{"compound": "AlB5P5As", "space_group": "Pm", "method": "r²SCAN", "mean atomic volume [A^3/atom]": 13.4}
{"compound": "Pb6SSe4Te", "space_group": "P3m1", "method": "PET-OMat-S (machine-learned potential)", "wavenumber of the lowest-lying optical phonon at the Brillouin zone centre (negative if imaginary) [cm^-1]": 14.37}
{"compound": "TlSbTeO6", "space_group": "P312", "system": "-1% biaxial strain in the (0001) plane", "method": "GGA-PBEsol", "mean atomic volume [A^3/atom]": 16.5}
{"compound": "iron mononitride", "space_group": "I4/mmm", "method": "DFT-LDA", "net magnetization [μ_B/atom]": 0.00}